Simulation summary

clean Ru(0001), surface Ru atom (bonded to H and 9 Ru, and to C of the adsorbate; level with the adsorbate-free surface's top heavy atom) beside intact adsorbed Ru(EtCp)2, at a coverage of 0.99/nm²
functional: RPBE ΔSCF on r2SCAN+rVV10 geometries
remark: its lab check passed, but had no case like this; at best metastable, as a reacted form is lower
Ru 3d5/2 core-level binding energy relative to EF (calibrated against one experimental peak): 279.72 eV
Ru 3d5/2 core-level shift with respect to the substrate line: -0.28 eV